Computed values

MACE-MPA-0 (machine-learned potential) run on tetragonal HfZrGeSiO8 in I-4, No. 82 finished: formation enthalpy = -3.0 eV atom⁻¹
DFT (PBEsol) run on ZrSSe, nanosheet finished: formation enthalpy = -1.4 eV atom⁻¹
SCAN run on trigonal AuSbPI in P3m1, No. 156 (remark: doubtful: it includes the strain energy of another functional's geometry) finished: formation enthalpy = 0.1 eV atom⁻¹
PBE+D3(BJ) run on hexagonal Al2SeS in P6_3mc, No. 186 finished: formation enthalpy = -0.8 eV atom⁻¹
r2SCAN meta-GGA run on hexagonal LiHgC12 in P6/mmm, No. 191 (remark: doubtful: it relaxed to a cell whose proportions differ from the given one's by over 8%) finished: formation enthalpy = -0.1 eV atom⁻¹
WC run on tetragonal Sr2ScNbO6 in I4/mmm, No. 139 (remark: doubtful: it includes the strain energy of another functional's geometry) finished: formation enthalpy = -3.3 eV atom⁻¹
SevenNet-l3i5 (machine-learned potential) run on monoclinic LaLuF6 in P2/m, No. 10 finished: formation enthalpy = -4.1 eV atom⁻¹
DFT (PBE) run on CaHgAs in P63/mmc finished: formation enthalpy = -0.5 eV atom⁻¹
r2SCAN meta-GGA run on tetragonal Sr2MgSn2O7 in P-42_1m, No. 113 finished: formation enthalpy = -2.4 eV atom⁻¹
MACE-MPA-0 (machine-learned potential) run on Hf2CoRu3Si4 in C222 finished: formation enthalpy = -0.7 eV atom⁻¹
PET-OMat-S (machine-learned potential) run on TiMoN2 in P4/mmm finished: formation enthalpy = -0.9 eV atom⁻¹
SevenNet-l3i5 (machine-learned potential) run on rhombohedral Mg4Cu3O7 in R-3m, No. 166 finished: formation enthalpy = -1.7 eV atom⁻¹
DFT (PBE) run on Heusler TaRu2Al finished: formation enthalpy = -0.7 eV atom⁻¹
DFT (PBEsol) run on Cu3Au-type Ni3Mn finished: formation enthalpy = -0.1 eV atom⁻¹
PBE+D3 run on rock salt LuTe finished: formation enthalpy = -1.1 eV atom⁻¹
PET-OMAD-S (machine-learned potential) run on trigonal AlBN2 in P3m1, No. 156 finished: formation enthalpy = -1.1 eV atom⁻¹